Simulation summary

[r2SCAN + T-matrix and Boltzmann transport] 4H-SiC (P6_3mc), vanadium atom occupying a silicon lattice site, 4H polytype, quasi-cubic Si site, q = -1, spin moment 2 μ_B, without phonon-carrier scattering, isotropic average (remark: this method missed its lab check on dopants that give free carriers; the defect's scattering is probably a little low; leaves out scattering by the defect's spin or reorientation): defect concentration for a 10% reduction in lattice thermal conductivity at 300 K = 4.7e+18 cm^-3, defect concentration for a 50% reduction in lattice thermal conductivity at 300 K = 1.1e+20 cm^-3